DFT results

formula, space group, theory, ΔHf [eV/atom], experimental value
rhombohedral LiLa2TaO6, R-3, r2SCAN meta-GGA, -3.37, -
trigonal As2Te, P-3m1, r2SCAN+D4, 0.05, -
HfPtGa, P63/mmc, r2SCAN meta-GGA, -0.95, -
rhombohedral Ni6Fe3Si3O16, R3m, r2SCAN meta-GGA, -1.86, -
SeO2, P1, r2SCAN+rVV10, -0.71, SeO2 (P42/mbc): formation enthalpy = -225 kJ/mol (298 K)
tetragonal Li2InAlS4, P-42m, r2SCAN+rVV10, -1.29, -
orthorhombic MgMnCu2P2, Pmn21, r2SCAN meta-GGA, -0.42, -
orthorhombic FeGe2AsO8, Immm, r2SCAN+U, -1.68, -